Calculated properties

With r²SCAN ΔSCF, we obtain for a metal with a share of the trapped electrons at an O vacancy (charge 0) in amorphous 2:1:2 indium-gallium-zinc oxide (remark: not checked against measurements; a learned potential made the glass; some sites may ionize in a larger cell) an average In 3d binding energy shift for 12 sites occupied by In, with respect to the In average in the defect-free film of -0.32 eV, a lower end of the range of In 3d binding-energy shifts ΔEb at 12 In sites (zero at the In mean of the film without defects) of -0.70 eV, a ΔBE(In 3d) relative to the In mean in the defect-free film (max of 12 In sites) of -0.04 eV, a 1σ width of the In 3d core-level shift (CLS) distribution for the 12 sites where that species is In of 0.24 eV, an average In 3d binding energy shift of the 7 In atoms coordinated by 4 O, with respect to the In average in the defect-free film of -0.25 eV and an average In 3d binding energy shift of the 3 In atoms coordinated by 5 O, with respect to the In average in the defect-free film of -0.29 eV.
With r²SCAN+rVV10, we obtain for 1H-WS2 monolayer, free-standing, with one top-side S point vacancy and one Bi atom (at the transition state for passing through) an out-of-plane position relative to the sheet centre plane of -1.19 Å, a net Bader charge of Bi of 0.44 e, a Hirshfeld spin moment of Bi of 0.17 Bohr magnetons, a total spin moment M_tot of 1 Bohr magnetons, a minimum Bi–S separation of 2.43 Å and a minimum Bi–W separation of 2.67 Å.
Calculations on a free pair of neutral calcium and lanthanum atoms (lowest electronic state found, relative to the separate atoms) with scalar-relativistic Hartree-Fock (remark: not checked against measurements) yield an interaction potential at an internuclear distance of 0.6 Å of 1054.2 eV, an interaction potential at an internuclear distance of 0.7 Å of 633.7 eV, an interaction potential at an internuclear distance of 0.8 Å of 409.1 eV, an interaction potential at an internuclear distance of 0.9 Å of 277.8 eV, an interaction potential at an internuclear distance of 1 Å of 191.2 eV and an interaction potential at an internuclear distance of 1.1 Å of 130.1 eV.
With B2GP-PLYP-D3(BJ)//ωB97X-D3(BJ), we obtain for gaseous WF5⁻ (triplet, anion of: tungsten pentafluoride) (remark: the singlet is spin-contaminated, so the true gap is probably about twice this) a singlet energy relative to the triplet (without ZPE) of 0.28 eV.
Calculations on SiF2CH3* → CH3* + SiF2* on W(110) with optB88-vdW//rev-vdW-DF2 (remark: the same calculation in rev-vdW-DF2 missed its lab check) yield a forward activation barrier from the adsorbed reactant of 0.73 eV.
Calculations on the reaction Mo(hfac)3* → Mo(hfac)3(g) at the added Mo atom (originally bonded to 4 Mo) on Mo(110) with an adatom (1.75 nm² cell) with RPBE//r²SCAN+rVV10 (remark: not checked against measurements; a state may be metastable; crowded by its periodic images) yield an energy to desorb the etch product of 1.84 eV.
Calculations on the ethylenediamine-assisted reaction Ge(SiH3)(OH)2-SiH3 + H2O (aq, Ge-Si cleavage, SiGe cluster model) (3 further explicit waters, etchant at 1 mol/L, associative path) with PBE0-D3(BJ)/SMD//B3LYP-D4 (remark: this method missed its lab check; in ωB97M-V/SMD it lies below a neighboring minimum, so is no barrier from that side) yield an activation free energy ΔG‡ from the isolated reactants to TS1 at 25 °C (H transfer with formation of the Ge-O bond) of 35.5 kJ/mol.
With rev-vdW-DF2, we obtain for atomic bromine on Ru(0001) precovered with a monolayer of H at fcc hollow sites (coverage 0.99 per nm²) (remark: not checked against measurements; a bond of the surface opens) an electronic adsorption energy ΔE_ads, exothermic negative of -2.34 eV and an adsorption energy relative to ½ Br2 of -1.10 eV.
With rev-vdW-DF2, we obtain for an ordered monolayer of the carboxylic acid C12H22O2 (R-COOH → RCOO* + ½ H2, R = undec-10-enyl) on bare Cu(111) substrate (4.55 molecules per nm², 1 per cell) (remark: this kind of calculation missed its lab check) a height of the monolayer's topmost atom above that of the uncoated surface, excluding hydrogen atoms of 14.1 Å.
Calculations on gaseous FeI(CO)2 (name: dicarbonyliodoiron) with r²SCAN-D4//ωB97X-D3(BJ) yield an electronic energy of the doublet relative to the quartet of 0.00 eV.
Calculations on an O atom (bonded to 3 In and 1 Ga; to 2 In and 1 Ga without the defect; 2.53 Å from the defect) at an O vacancy holding one H (charge -1; as H on metal; the missing O was bonded to 1 In, 1 Ga and 2 Zn; nearest metals Zn at 1.7 Å, Zn at 1.8 Å, Ga at 1.8 Å, In at 2.6 Å and Zn at 3.3 Å) in amorphous phase of InGaZnO4 (270 K/ps quench) with r2SCAN meta-GGA (remark: such values missed their lab check; a learned potential made the glass; it may ionize in a larger cell; metals trap two of the electrons, and in HSE06 such forms are almost never as stable as charge +1) yield a ¹⁷O quadrupolar coupling constant C_Q of 3.79 MHz and a quadrupole asymmetry parameter η of 0.49.
With PBEsol ΔSCF on r²SCAN geometries, we obtain for a Ta atom (bonded to 6 N at 2.17 to 2.27 Å and 1 Ta at 2.71 Å; 2.3 Å into the electrode from the electrode's outer plane) in a stack of amorphous Al2O3 sandwiched between TaN(001) electrodes with 4.8 additional O atoms/nm² (remark: atoms' shifts narrowly missed their lab check; one small model of the interface; the stack has a lower, rebuilt form) a Ta 4f XPS binding energy difference (solid vs. Fermi level minus gas-phase TaF5 vs. vacuum level) of -11.60 eV, a XPS binding-energy shift of Ta 4f referenced to the average line in the electrode's interior of -0.32 eV, an initial-state ΔBE(Ta 4f) vs. mean line in the electrode interior of -0.32 eV and a Ta 4f BE shift due to final-state effects, relative to the mean BE inside the electrode of 0.00 eV.